Computed values

As4O2SeS3 (Cm) / r2SCAN+D3(BJ) (remark: doubtful: the cell and its end members may not have kept one structure) / energy of mixing from As2OS2 and As2OSe2 in the C2/m structure: 6.414 meV/atom